When orthorhombic KLiAu₂S₂ (Amm2) is calculated with PBE, the theoretical band gap is 1.9 eV.
When a tin substitutional on gallium (Sn_{Ga}) in tetragonal Cu₂MnGaTe₄ (I4̄) (1 in 4) is calculated with r2SCAN, the average DOS within approximately ±0.4 eV of the Fermi level is 0.257 states/eV per atom, the spin polarization around the Fermi energy is 68.18 %, the net magnetic moment of the simulation cell (spin only) is 17 μB and the largest atomic spin magnetic moment is 4.111 μB.
When NiCu3 (Pmmm) is calculated with LDA, the theoretical band gap is 0.0 eV. As measured, Cu0.75Ni0.25 (alloy, Fm-3m) has a band gap of 0 eV (metallic, no gap).
When triclinic Mg₄Ge₂SnSiN₈ (P1) is calculated with PET-MAD-S 1.6 (machine-learned potential), the volume per atom is 12 Å3/atom.